DFT results

[PBE+D4] GaS, sheet: ionization energy = 6.25 eV
[PET-OMat-S (machine-learned potential)] bcc elemental iron in Im-3m, cubic, (111) slab, 8.9 Å slab: surface energy = 2.77 J/m2; vs experiment: Fe (Im-3m): mean surface energy = 2 J/m² (rounded value)